At the r2SCAN level, Ba2RuSnO6 in P4/mmm (remark: doubtful) shows a spin polarization ratio near the Fermi energy of -87.06 %, a G_VRH of 100.3 GPa, a polycrystalline Young's modulus (Hill) of 250.8 GPa, an elastic constant C11 of 314.7 GPa, an elastic constant C12 of 93.12 GPa and an elastic constant C13 of 98.70 GPa.
At the r2SCAN level, Na2PbOTe in P4/mmm shows a ΔH_f of -1.1 eV/atom.
At the HSE06 level, MnFe2Pt3 in P4/mmm (remark: not the ground state; doubtful: the result may have an error that comes from the set-up or the analysis; without LO-TO splitting) shows a highest Γ-point phonon frequency of 196 cm^-1.
According to Tersoff (force field), zinc oxide ((11-20) in-plane biaxial strain of +0.8%) has an elastic strain energy of 1.130 meV per atom and an average in-plane stress (tensile positive) of 2.008 GPa.
At the r2SCAN level, Cs2SrH4 in I4/mmm (using the Cs2CaH4 cell parameters) shows a mean nearest-neighbor separation of 2.538 Å and a ⟨d_NN⟩ (Sr site, 6-fold coordination) of 2.349 Å.
According to optB88-vdW, Ti4Si3Pd in P4/mmm (remark: doubtful: it includes the strain energy of another functional's geometry) has a ΔH_f of -0.5 eV/atom.
According to r2SCAN, RhSbS in P2_13 has a volume per atom of 19 Å3/atom.
At the TASK level, scandium aluminate in P2_1/m (remark: doubtful) shows a hole effective mass m_h* harmonically averaged over directions of 2.412 m_0.
According to r2SCAN, mercury(II) molybdate in C2/c (ε_[100] = +2.4%, uniaxial) (remark: without LO-TO splitting) has a highest Γ-point phonon frequency of 923 cm^-1.
According to rSCAN, Au4AgSn3 in Pmm2 (+2% uniaxial strain along [001]) has an electronic density of states near the Fermi level (within about 0.2 eV) of 0.368 states/eV per atom.
According to PET-OMAD-S (machine-learned potential), Al3PAs2 in P3m1 has a volume per atom of 22 Å3/atom.
At the r²SCAN+D3(BJ)-ATM level, InGa6Sb7 in R3m shows a volume per atom of 29 Å3/atom.